Computed values

| Compound | Symmetry | Case | Theory | Remark | Result | measured |
|---|---|---|---|---|---|---|
| beta-Ni₃Sb | Fm3̄m | after r2SCAN structural relaxation | r2SCAN with spin–orbit coupling | the lattice has imaginary phonons at 295 K in one or more functionals | ρ₀λ product (constant mean free path approximation) 6.80 ×10⁻¹⁶ Ω m² | - |
| SiO2 on the polar faces of 4H-SiC | - | C atom (bonded to 4 Si at 1.86 to 1.90 Å; 0.7 Å into the 4H-SiC from the interface at the C face (000-1) of 4H-SiC) in a stack | HSE06 ΔSCF | atoms' shifts narrowly missed their lab check; one small model of the interface | ΔE_B(C 1s) referenced to the average line position inside the 4H-SiC layer 0.21 eV | - |
| H-terminated Si(100)-(2×1) with one H per dimer atom | - | reaction Si-H* + AlEt3 → Si-AlEt2* + C2H6 (ligand exchange on a hydrogen-ended surface), surface cell area 1.18 nm² | r2SCAN+rVV10 | not checked against measurements | pre-reaction adsorption energy, negative when bound -0.68 eV; energy of the separated products relative to the separated reactants -0.91 eV; energy change from separated reactants to products still adsorbed on the surface -1.18 eV; E_des (product) 0.27 eV | - |
| amorphous Si₃N₄, surface groups: 4.3 NH₂/nm² + 4.3 NH/nm² | - | reaction [C2H4S2]H* + HfCl4 → [C2H4S2]HfCl3* + HCl at a full inhibitor layer of 1,2-ethanedithiol (bound by ethanedithiol + NH2* → C2H5S2* + NH3; 3.4 per nm²), less one molecule per cell,, 1.16 nm² surface unit cell | ωB97M-V//r2SCAN+rVV10 | not checked against measurements; its edge-sharing tetrahedra may be unusually reactive; one patch of a glass that a learned potential made; the reference layer relaxed to a lower form; the slab has a lower form | reaction energy from the separated reactants to the adsorbed products -0.17 eV; reaction energy between isolated reactants and isolated products 0.40 eV | - |
| gas-phase dissociative electron attachment e⁻ + InMe2(CH2tBu) → InMe2 + CH2tBu⁻ | - | - | r2SCAN-D4//ωB97X-D3(BJ) | not checked against measurements | thermochemical onset at 0 K 2.36 eV | - |
| SiH2(NMe2)2 adsorbed on hydroxylated anatase TiO2(001), with 4.7 terminal OH per nm² | - | coverage 0.78 per nm², intact | r2SCAN+rVV10 | the real surface's reconstruction is left out | deformation energy of the substrate 1.76 eV; ΔE_def of the adsorbate 2.78 eV; E_int between the deformed adsorbate and surface -6.03 eV; E_ads,nl (nonlocal dispersion part of the adsorption energy) -0.76 eV | - |
| a-InGaZnO (In:Ga:Zn = 4:2:3) | - | O atom (bonded to 2 In and 2 Ga; 3.32 Å from the defect) at interstitial H (charge -1; as H on metal; nearest metals In at 1.8 Å, In at 2.2 Å, Zn at 2.4 Å, In at 2.5 Å and In at 3.1 Å) | LAK on r2SCAN geometries | such values missed their lab check; a learned potential made the glass; usually not the lowest form at this charge | NQCC C_Q for ¹⁷O -2.03 MHz | - |
| an extra Cu atom in amorphous Y2Si2O7 | - | charge -1, Fermi level at mid-gap, mean over cells' lowest sites | PBEsol on r2SCAN geometries | not checked against measurements; a learned potential made the glass; the glass settled further in some cells | dissolution energy relative to bulk Cu 3.17 eV; dissolution energy with respect to a free Cu atom -0.91 eV | - |
| wurtzite AlN | P63mc | interstitial H next to interstitial H, charge 0, atom: Al with 1 H at 1.85 Å and 4 N at 1.88 to 1.93 Å, 1.8 Å from the defect | HSE06 ΔSCF on r2SCAN geometries | such values missed their lab check, which had only other elements | ΔE_B(Al 2p) relative to the perfect crystal 0.19 eV | - |
| amorphous Ga-Zn-O with Ga:Zn = 1:1 | - | Ga atom (neighbours O at 1.85, 1.87 and 1.90 Å; nearest metal Zn at 2.98 Å; 1.88 Å from the defect) with the most spin in its sphere at an O vacancy (charge +1; the missing O was bonded to 3 Ga; nearest metals Ga at 1.9 Å, Ga at 2.3 Å, Zn at 2.8 Å, Ga at 3.0 Å and Zn at 3.4 Å) | r2SCAN | not checked against measurements; a learned potential made the glass; this method's Ga and In couplings were 30 to 70% too small in two measured radicals; the isotropic part lacks core polarization; this form is never the stable one in HSE06 | ⁶⁹Ga Fermi-contact hyperfine constant 2802 MHz; smallest-magnitude ⁶⁹Ga A-tensor principal value 2728 MHz; intermediate-magnitude ⁶⁹Ga A-tensor principal component 2729 MHz; largest-magnitude principal component of the gallium-69 hyperfine interaction 2950 MHz | - |
| H-covered Ge(111) | - | reaction SnH4(g) + H* → SnH3* + H2(g) (exchange with a surface group; the two bonds swap partners) at a surface Ge atom, 1.25 nm² cell | r2SCAN+rVV10 | not checked against measurements; other bonds change too; the product isn't quite the equation's | E_b,rev referenced to the adsorbed products 1.16 eV | - |
| asymmetric 52.2° grain boundary (5 -11 3)/(-5 -9 7) (Σ31) in bcc W | - | - | PBEsol | not checked against measurements | grain boundary energy (γ_gb) 2.54 J/m2 | - |
| loss of one H atom from adsorbed IrH(CO)₃ to the Al/Ir-terminated IrAl(110) surface, leaving Ir(CO)₃* and H* | - | - | r2SCAN+rVV10//rev-vdW-DF2 | this method puts whole depositions too far uphill | energy change of the surface reaction, each species adsorbed on its own -0.64 eV | - |
| gas-phase reaction Si3H8 → SiH3SiSiH3 + H2 | - | - | rev-vdW-DF2//PBE0-D3(BJ) | not checked against measurements | reaction enthalpy at 298 K 213.5 kJ mol⁻¹ | - |
| Mo | Im-3m | (310) surface, unreconstructed, vicinal to (110) | RPBE on rescaled PBEsol geometries | not checked against measurements | vacuum work function 3.70 eV | work function 4.13 eV ((310) face, relative to emitter average, field emission) |
| TiO₂ in the rutile structure with Ga on 2 of the Ti sites and Cl on 2 of the O sites in 8 formula units | - | lowest-energy config. found, stress = 0, SG Cm, ideal rutile axes, a ≤ b | LDA | the same calculation in r2SCAN+rVV10 missed its lab check; the cell is polar, so this may be a frozen ferroelectric's response; undoped rutile TiO2 comes out much too soft | wavenumber of the soft transverse optical phonon polarised along a 83 1/cm; b-axis soft-mode frequency 83 1/cm; frequency of the c-polarised soft phonon 240 1/cm; soft-mode fraction of the ionic dielectric constant along a 0.16; ratio of the soft-mode dielectric strength to the ionic permittivity along b 0.16; soft-mode fraction of the ionic dielectric tensor component ε_ion,cc 0.19 | - |
| I–Si bond scission of SiI* to I* + Si* over the Si termination of tetragonal WSi₂(112) | - | - | optB88-vdW//rev-vdW-DF2 | not checked against measurements | energy change of the surface reaction, each species adsorbed on its own -0.46 eV | - |
| Ge (Fd-3m) with Tl on 3.12% of the Ge sites (1.4×10²¹ cm⁻³) | - | periodic array of neutral dopants, at the undoped r2SCAN lattice, no spin-orbit coupling, conduction band edge taken at L | LAK on r2SCAN geometries | the same calculation in HSE06 missed its lab check | shift of the absorption edge to higher energy 0.636 eV; m*_opt (holes) 0.326 mₑ; Drude plasma frequency 2.41 eV | - |
| sapphire (Al₂O₃) | - | Te incorporated on the O sublattice, charge state 0 | r2SCAN | such values missed their lab check, which had only other elements | Al 2p core-electron binding energy shift ΔCEBE referenced to defect-free bulk (initial-state model, mean of 2 atoms at a distance of 2.3 Å from the defect centre) -0.21 eV; Al 2p core-electron binding energy shift ΔCEBE referenced to defect-free bulk (initial-state model, mean of 2 atoms at a distance of 2.4 Å from the defect centre) -0.23 eV; Al 2p core-electron binding energy shift ΔCEBE referenced to defect-free bulk (initial-state model, mean of 2 atoms at a distance of 4.5 Å from the defect centre) -0.26 eV | - |
| N₂O on Ir(111) precovered with 0.25 ML O in fcc sites, (2×2) cell | - | coverage 0.98 × 10¹⁴ cm⁻², molecular state | r2SCAN+rVV10 | not checked against measurements; at best metastable, as a reacted form is lower in r2SCAN+rVV10 | electronic adsorption energy ΔE_ads, exothermic negative -0.69 eV | - |
| reaction Ni(PF₃)₄(gas) + 2 SiH₂Cl₂(gas) ⟶ NiSi₂(solid) + 4 PF₃(gas) + 4 HCl(gas) | - | - | RPBE//rev-vdW-DF2 | this method missed its lab check, putting depositions too far uphill | reaction energy without zero-point or thermal corrections 3.34 eV; Gibbs reaction energy at 200 °C, all gases at 1 bar each -0.33 eV; Gibbs reaction energy at 300 °C, all gases at 1 bar each -1.02 eV; Gibbs reaction energy at 400 °C, all gases at 1 bar each -1.71 eV | - |
| gas-phase oxidative addition Rh(C2H4)Cp + Si2H6 → Rh(C2H4)(SiH3)2Cp | - | - | ωB97M-V//ωB97X-D3(BJ) | this method missed its lab check on transition metals' reaction enthalpies | enthalpy of reaction at 298 K -224.1 kJ mol⁻¹; reaction Gibbs energy Δ_rG at 100 °C and 1 bar -157.6 kJ mol⁻¹; reaction Gibbs energy Δ_rG at 200 °C and 1 bar -139.4 kJ mol⁻¹; reaction Gibbs energy Δ_rG at 300 °C and 1 bar -121.4 kJ mol⁻¹; reaction Gibbs energy Δ_rG at 400 °C and 1 bar -103.5 kJ mol⁻¹ | - |
| low-density non-crystalline InGaZnO₄ (mass density 5.53 g/cm³) | - | Zn atom (bonded to 5 O; 3.47 Å from the defect) at interstitial H (charge -1; as H on metal; nearest metals Zn at 1.8 Å, In at 1.9 Å, Zn at 2.5 Å, Ga at 2.8 Å and In at 3.1 Å) | HSE06 on r2SCAN geometries | such values missed their lab check; a learned potential made the glass; usually not the lowest form at this charge | QCC C_Q for Zn-67 -15.3 MHz | - |
| SiO2 on Si(001) under 1.5% biaxial tension | - | Si atom (bonded to 1 O at 1.66 Å and 2 Si at 2.30 to 2.34 Å; 1.4 Å from the defect's centre; 0.9 Å into the Si from the interface) at an O vacancy (charge 0; 0.3 Å into the Si from the interface) in a stack | r2SCAN ΔSCF on HSE06 geometries | atoms' shifts narrowly missed their lab check; one small model of the interface; the frozen core made Si's shifts 12% too large in test molecules | Si 2p binding energy shift with respect to the same atom without the defect -0.66 eV | - |